Calculated properties

Formula  Symmetry  System  Method  Remark  Result
K2SnCd2Te4  C2/m  -  r2SCAN+SOC  -  formation energy -0.74 eV per atom
AgPbBr3  Pm  +1.2% biaxial strain in the (001) plane  r2SCAN  -  energy relative to the unstrained cell 0.950 meV/atom; mean in-plane stress, positive in tension 0.342 GPa
NaAlSe2  I-42d  -  PET-OMAD-S (machine-learned potential)  without LO-TO splitting  highest zone-center phonon frequency 375 cm⁻¹
Na2CdZn3AlGaTe8  P1  -  LDA  -  hole mass (harmonic mean over directions) 0.314 m_e
AuAs  Imma  -  HSE06  doubtful: it includes the strain energy of another functional's geometry  formation energy 0.09 eV per atom
YGaAl3N5  Imm2  +1.5% biaxial strain in the (100) plane  r2SCAN  -  static dielectric constant 10.5
Ba2Zn  Amm2  -  LAK  -  density of states within about 0.2 eV of the Fermi level 0.912 states/eV per atom; mean Fermi velocity 3.260 10⁵ m/s
NbIrSi2  Pmc21  -  PET-OMat-S (machine-learned potential)  without LO-TO splitting  highest zone-center phonon frequency 468 cm⁻¹
TaVRu2  P4/mmm  on the lattice of ZrVRu2  PBEsol+SOC  -  density of states within about 0.2 eV of the Fermi level 1.459 states/eV per atom; largest spin moment on one atom 1.157 μB; largest orbital moment on one atom, in size 0.012 μB
AlBPSb  P3m1  -1% biaxial strain in the (0001) plane  PBEsol  -  volume 18.9 Å³ per atom
CaPdGa2Ge  I4mm  -  PBEsol  -  formation energy -0.63 eV per atom
CuNi2InSb  P3m1  -  PBEsol+DMFT  -  largest lasting moment of a d shell in the paramagnet 0.044 μB; largest instantaneous moment of a d shell 0.952 μB; mass enhancement of the quasiparticles 1.202
SnSb2Te4  R-3m  +2.4% biaxial strain in the (0001) plane  BEEF-vdW  -  theoretical smallest direct gap 0.260 eV
Mo3Mn3Ir3SiGe2  Imm2  -  MACE-MPA-0 (machine-learned potential)  -  transverse speed of sound in a polycrystal 2.763 km/s; elastic Debye temperature 383.2 K
Rb2AuCuSe2  C2/m  -  LDA  -  mean electron effective mass 0.34 electron masses
KNaMg2As2  P4mm  -  PBEsol  -  elastic constant C33 42.17 GPa; elastic constant C44 10.07 GPa; Poisson's ratio (Hill average) 0.273; longitudinal speed of sound in a polycrystal 4.253 km/s; transverse speed of sound in a polycrystal 2.378 km/s; elastic Debye temperature 270.3 K
AgAl3As2Se2  P-4m2  -  r2SCAN  -  elastic constant C13 52.33 GPa; elastic constant C33 95.53 GPa; elastic constant C44 28.89 GPa; Poisson's ratio (Hill average) 0.319; longitudinal speed of sound in a polycrystal 4.886 km/s; transverse speed of sound in a polycrystal 2.521 km/s
Pd4AuGaP  P4/mmm  -  HSE06  -  lowest optical phonon at the zone centre (negative if imaginary) 74.87 cm⁻¹
Ga3AlPSb3  Amm2  on the lattice of Ga3AlPAs3  r2SCAN  -  lowest optical phonon at the zone centre (negative if imaginary) -34.64 cm⁻¹
BaTiAs2O8  C2/m  -  HSE06  -  theoretical smallest direct gap 4.406 eV
BeHg4STe4  Imm2  -  PET-MAD-S 1.6 (machine-learned potential)  -  volume 30.5 Å³ per atom
Ba2Ni2In  R-3m  -  PBEsol  -  volume 32.2 Å³ per atom
SrAgCuGe2  I-4m2  -  rMS-RPBEl  -  theoretical band gap 0.00 eV
antiperovskite Sr3SnO  -  +1.6% uniaxial strain along [001]  AM05  without LO-TO splitting  highest zone-center phonon frequency 247 cm⁻¹